Calculated properties

Crystal & System & Functional & Remark & X-ray absorption onset E$_{onset}$ at the O K edge (0.25 Mb criterion) [eV] & Centre of gravity of the oxygen K-edge X-ray absorption spectrum over 528–548 eV [eV] & E$_{peak}$ (O K-edge XAS, peak 1 of 3) [eV] & Energy of the 2nd of 3 peaks in the O K-edge XANES [eV] & O K-edge absorption peak energy (3rd of 3 peaks) [eV] \\
\hline
amorphous InGaZnO4 of low density (4.75 g/cm³) & O atom (neighbours Zn at 1.91 Å (which has 4 O), In at 2.07 Å (4 O), In at 2.20 Å (5 O); 2.87 Å from the defect) at an O vacancy (charge 0; the missing O was bonded to 3 In; nearest metals In at 1.8 Å, In at 1.9 Å, In at 2.3 Å, Ga at 3.2 Å and Zn at 3.6 Å), 1 eV broadening, energy scale calibrated to ZnO's measured peak & LAK with a full core hole on r2SCAN geometries & such values missed their lab check; a learned potential made the glass & 530.44 & 538.23 & 534.4 & 538.5 & 543.2 \\